copper zinc gallium telluride (CuZn2GaTe4) (#82) was studied in HSE06, where its enthalpy of formation equals -0.5 eV per atom. Within r2SCAN, BaSb2O4 (#11) is found to have a cell volume per atom of 21 A^3/atom.